Computed values

With r²SCAN+rVV10, we obtain for the reaction B-N + HBr → B-Br + H-N of one molecule with one B-N bond in amorphous sp²-bonded BN (at one 1.48 Å bond picked for a low product, with the attacked B bonded to 3 N, and the leaving N to 3 B at angles of 102° and 143° to the bond, before the molecule comes) (remark: the glass is a bond-switching model) a net atomic charge on the attacked B (Bader) of 2.28 e and a partial charge (Bader) on the leaving N of -2.26 e.